Computed values

We ran DFT (PBEsol) on a neutral Pt-site vacancy (next to 2 Si) in Y₂Pt₅Si₂ (space group No. 123) (36-site supercell) and found that its DOS within ~0.4 eV of E_F is 0.377 states/eV per atom.

When a neutral Te-site vacancy (site 1 of 2) in In₅Te₆ (space group No. 12) (33-site supercell) is calculated with TASK, the DOS within ~0.4 eV of E_F is 0.307 states/eV per atom.

When Nb substituting for Ti (next to 2 As and 10 Ti) in Ti3As (space group I-4) (1 in 24) is calculated with hybrid DFT (HSE06), the DOS within ~0.4 eV of E_F is 0.497 states/eV per atom.

We ran r2SCAN+SOC on an Au-on-Mg substitution (10-fold site) in BaMg₈Al₄ (space group No. 139) (1/32 substitution) and found that its DOS within ~0.4 eV of E_F is 0.361 states/eV per atom.

When a neutral Pd-on-Ni antisite in PdNi3GeSi3 (space group R3) (32-atom cell) is calculated with DFT (r2SCAN) (remark: doubtful: the average over energy may be far from the value at the Fermi level itself, and can even change the other way), the DOS within ~0.4 eV of E_F is 0.364 states/eV per atom.

When Hf₄Ag₃PdCu₄ (space group No. 107) is calculated with optB86b-vdW, the DOS within ~0.4 eV of E_F is 0.459 states/eV per atom.

We ran DFT (PBEsol) on a Ca-on-Pd substitution (4-fold site) in dipalladium silicide (space group No. 157) (1/18 substitution) and found that its DOS within ~0.4 eV of E_F is 0.234 states/eV per atom.

When a neutral Ti-site vacancy (site 2 of 2) in WTi₂IrO₈ (space group No. 35) (24-site supercell) is calculated with DFT (PBEsol) (remark: doubtful: the cell isn't fully relaxed), the DOS within ~0.4 eV of E_F is 0.370 states/eV per atom.

When a Ti-on-Zr substitution (site 3 of 5) in Zr₁₂PdIn₃ (space group No. 123) (dopant: Ti, 8.33%) is calculated with N12, the DOS within ~0.4 eV of E_F is 1.104 states/eV per atom.

We ran hybrid DFT (HSE06) on a Ta-on-Pt substitution in fluorite-type PtSn₂ (space group No. 225) (1/8 substitution) and found that its DOS within ~0.4 eV of E_F is 0.356 states/eV per atom.

When an As-on-N substitution (site 2 of 3) in Hf₄Zr₂CN₅ (space group No. 12) (1/15 substitution) is calculated with DFT (PBEsol), the DOS within ~0.4 eV of E_F is 0.292 states/eV per atom.

When a Ga-on-Al substitution in TiMo₂Al (space group No. 216) (1/16 substitution) is calculated with OFR2, the DOS within ~0.4 eV of E_F is 0.901 states/eV per atom.

When Ti₅Al (space group No. 65) is calculated with hybrid DFT (HSE06), the DOS within ~0.4 eV of E_F is 0.833 states/eV per atom, the Hill shear modulus is 65.60 GPa, the aggregate Young's modulus Y (VRH) is 167.0 GPa, the ν_VRH is 0.273, the longitudinal sound velocity v_l (polycrystalline) is 6.921 km s⁻¹ and the transverse sound velocity v_t of the polycrystalline aggregate is 3.866 km s⁻¹.

When Mg₄IrPtAl₂ (space group No. 187) is calculated with HSE12, the DOS within ~0.4 eV of E_F is 0.377 states/eV per atom.

When a vanadium-on-Ta substitution in Sr₃Ta₂O₇ (space group No. 139) (1/4 substitution) is calculated with vdW-DF, the DOS within ~0.4 eV of E_F is 0.178 states/eV per atom, the spin polarization near the Fermi level is -3.80 %, the total magnetic moment per cell is 2.71 μ_B and the largest local spin magnetic moment μ_spin is 2.162 μ_B.

When a S-on-O substitution in Fe₃AuO (space group No. 63) (1/6 substitution) is calculated with r2SCAN+rVV10, the DOS within ~0.4 eV of E_F is 0.481 states/eV per atom, the spin polarization near the Fermi level is -58.13 %, the total magnetic moment per cell is 57.16 μ_B and the largest local spin magnetic moment μ_spin is 3.242 μ_B.